According to r²SCAN, an O atom (bonded to 2 Ga and 1 Zn; 3.90 Å from the defect) at an O vacancy holding two H (charge 0; as two H on metals; the missing O was bonded to 2 Ga and 2 Zn; nearest metals Zn at 1.9 Å, Ga at 2.0 Å, Ga at 2.1 Å, Zn at 2.4 Å and Zn at 3.4 Å) in non-crystalline In–Ga–Zn oxide with [In]:[Ga]:[Zn] = 1:3:2 (remark: such values missed their lab check; a learned potential made the glass) has an oxygen-17 quadrupolar coupling C_Q of 5.39 MHz and an electric-field-gradient (EFG) asymmetry η of 0.51.
According to r2SCAN with HSE06 band edges, a Pt<sub>i</sub> center in wurtzite beryllium monoxide (remark: a lower state may be missing) has a zero-phonon line for electron capture in charge state +1 of 5.97 eV, a relaxation energy E<sub>rel</sub> (electron capture, initial charge +1) of 1.15 eV, an average phonon energy ⟨ħω⟩ for electron trapping at a defect of charge +1 of 104 meV, a lower bound on the Huang–Rhys factor S for electron capture in charge state +1 of 11.0, a classical energy barrier to non-radiative electron capture by the defect in charge state +1 of 5.07 eV and a spectral width of the emission at room temperature (e⁻ capture, initial q = +1) of 0.83 eV.
At the harmonic transition-state theory on optB88-vdW//rev-vdW-DF2 level, the reaction TaCp(CO)3* → Ta(CO)3* + (Cp)* on N-terminated ε-TaN(10-11) (remark: the same calculation in rev-vdW-DF2 missed its lab check on barriers) shows a log10(k<sub>f</sub>/s⁻¹) at 200 °C of 12.0, a log10(k<sub>f</sub>/s⁻¹) at 300 °C of 12.5, a log10(k<sub>f</sub>/s⁻¹) at 400 °C of 12.8 and a log10(k<sub>rev</sub>/s⁻¹) at 300 °C, per site at unit coverages of 9.5.
At the G0W0@r2SCAN + r2SCAN relaxation energies level, a Rh<sub>Hf</sub> center in ordered Hf<sub>0.5</sub>Zr<sub>0.5</sub>O<sub>2</sub> (P-1, No. 2) (an ordered alloy) (remark: less sure for a partly filled d or f shell; the host's gap may be too narrow; not converged with the cell's size; not checked against measurements) shows a (0/-) defect level above the top of the valence band of 2.01 eV and a (-/3-) defect level above the top of the valence band of 4.26 eV.
According to r2SCAN+rVV10, a gain peak (mostly the Si-H stretch of SiH bonded to three Si) in the infrared difference spectrum (after less before, reacting groups only, field normal to the surface, 20 cm-1 line width) of the step SiH4(g) → SiH3* + H* (at two neighbouring top atoms (bare Si and bare Si)) on Si(111) surface with all other sites capped by H (1.2 nm² cell) (remark: not checked against measurements; the product may have lower forms) has an IR band strength gained per cell, quoted for a single line with the same peak height of 11 km/mol.
At the LDA on PBEsol geometries level, Ir<sub>65</sub>Ta<sub>35</sub> (amorphous) (melt-quenched) (remark: a learned potential made the glass) shows a g(E<sub>F</sub>) of 0.63 states/(eV atom).
At the r²SCAN level, an In atom (bonded to 6 O; 3.92 Å from the defect) at an O vacancy with one H 2.8 Å away (charge -1; as H on metal; the missing O was bonded to 3 In; the metals nearest to the vacant site are In at 1.5 Å, In at 1.9 Å, In at 2.3 Å, In at 2.8 Å and In at 3.4 Å) in amorphous oxide of In and Zn in the atomic ratio 5:1 (remark: not checked against measurements; a learned potential made the glass; metals trap two of the electrons, and in HSE06 such forms are almost never as stable as charge +1; without the cell's charged background, about 0.2 eV higher per unit of positive charge; with the core hole its sign may differ) shows an initial-state In 1s core-level shift (CLS) from the mean In binding energy in the defect-free film of -0.35 eV and an initial-state In 1s core-level binding energy shift relative to the same atom in the defect-free structure of 0.03 eV.
At the HSE06 ΔSCF on r2SCAN geometries level, an In atom (with a share of the trapped electrons; neighbours O at 2.15, 2.20, 2.22 and 2.28 Å; nearest metal Zn at 2.74 Å; 2.74 Å from the defect) at an O vacancy holding one H (charge -1; as H on metal; the missing O was bonded to 1 In and 3 Zn; nearest metals Zn at 1.8 Å, Zn at 2.0 Å, Zn at 2.2 Å, In at 2.7 Å and Zn at 3.0 Å) in amorphous oxide of In and Zn in the atomic ratio 1:5 (remark: not checked against measurements; a learned potential made the glass; it may ionize in a larger cell; metals trap two of the electrons, and in HSE06 such forms are almost never as stable as charge +1; includes a lasting rearrangement of the glass; without the cell's charged background, about 0.2 eV higher per unit of positive charge) shows an In 3d chemical shift in binding energy, referenced to the average of all In sites in the defect-free film of -0.43 eV.
At the harmonic transition-state theory on rev-vdW-DF2 level, CH<sub>3</sub>C(CH<sub>3</sub>)OH* dissociation to CH<sub>3</sub>C(CH<sub>2</sub>)OH* + H* at the (111) surface of platinum (remark: this method missed its lab check on barriers) shows a log10(k<sub>f</sub>/s⁻¹) at 200 °C of 6.2, a log10(k<sub>f</sub>/s⁻¹) at 300 °C of 7.4, a log10(k<sub>f</sub>/s⁻¹) at 400 °C of 8.2 and a log10(k<sub>rev</sub>/s⁻¹) at 300 °C, per site at unit coverages of 4.7.
According to r2SCAN+rVV10//rev-vdW-DF2, solid Ni(C10H20N3S2)2 (C10H20N3S2 has SMILES CCN(CC)C(=S)N=C([S-])N(CC)CC) (molecular crystal, space group P-1, 2 formula units per primitive cell) (remark: the same calculation in rev-vdW-DF2 missed its lab check on differences between like compounds; melting and decomposition are ignored; a very soft mode may overstate the entropy and pressure) has a log10(p<sub>vap</sub>/Pa) at 275 °C of 0.1.
At the r2SCAN+rVV10//rev-vdW-DF2 level, the reaction Ni(tmeda)Cl2(g) + 11 AlH(CH3)2(g) → NiAl3(s) + 6 Al(CH3)3(g) + 2 Al(CH3)2Cl(g) + tmeda(g) + 11/2 H2(g) (tmeda: tetramethylethylenediamine) (remark: this method missed its lab check, putting depositions too far uphill) shows a ZPE-uncorrected reaction energy (electronic energies only) of -8.22 eV, a ΔG<sub>rxn</sub> (200 °C, each gas at 1 bar) of -8.73 eV, a ΔG<sub>rxn</sub> (300 °C, each gas at 1 bar) of -8.87 eV and a ΔG<sub>rxn</sub> (400 °C, each gas at 1 bar) of -9.01 eV.
At the rev-vdW-DF2 level, an ordered monolayer of the phosphonic acid C18H39O3P (R-PO(OH)2 → RPO3H* + H*, R = octadecyl, H* on a surface anion) on bare Ga<sub>2</sub>O<sub>3</sub>(010) in its β phase (4.37 molecules per nm², 3 per cell) (remark: this kind of calculation missed its lab check; such tilts were far too large; protons moved, so the layer isn't quite the equation's product) shows a mean polar angle of the tail axes w.r.t. the surface normal of 36.7 deg.
According to r2SCAN+rVV10, the reaction Co(C5H5)(CO)* → Co(C5H5)* + CO* (further dissociation; following CoCp(CO)2 → Co(C5H5)(CO)* + CO*; the grafted Co is bonded to three Al of the surface) on bare Al(111) surface (1.10 nm² cell) has a ZPE correction to E<sub>a</sub> of -0.03 eV and a zero-point correction to ΔE<sub>rxn</sub> of -0.03 eV.
According to ωB97M-V//ωB97X-D3(BJ), the gas-phase dissociation NbCl4(NEtMe)⁺ → NbCl4⁺ + NEtMe (remark: not checked against measurements; the ion is at best metastable) has an E<sub>diss</sub> at 0 K of 1.88 eV.
According to optB88-vdW//rev-vdW-DF2, Ti(CH<sub>3</sub>)Cl(ads) → Ti(CH<sub>3</sub>)(ads) + Cl(ads) on C54-TiSi<sub>2</sub>(131) (Si/Ti termination, a < b < c) (remark: this method puts whole depositions too far uphill) has an energy change of the surface reaction, each species adsorbed on its own of 1.00 eV.
At the rev-vdW-DF2 level, the reaction AlH(CH3)2* → AlH(CH3)* + CH3* on Al-terminated γ-TiAl(110) precovered with 10.2 CH3 per nm² (1.37 nm² cell) (remark: this method missed its lab check on clean surfaces' barriers; the surface itself rearranges; an adsorbed state may be short-lived; it may split as it lands; the layer has a lower arrangement that the search missed; the layer rearranges into a higher form than its reference, and a lower one may exist; may include a further rebuilding of the surface) shows an activation energy (E<sub>a</sub>) relative to the adsorbed reactant state of 2.96 eV.